Computed values

- HfTe8TiZr2 [#10]: optB88-vdW energy of mixing from Hf3TiTe8 and Zr3TiTe8 in the P2/m structure 0.777 meV/atom